La3Hf4N8 in R-3m, #166 by r²SCAN → volume 14.8 Å³ per atom
BaLaAlSnO6 in F-43m, #216 by HSE → volume 12.4 Å³ per atom
AgHg in Pmma, #51 by GGA-PBEsol → volume 18.7 Å³ per atom
chalcopyrite In0.5Al0.5As by r²SCAN → volume 25.4 Å³ per atom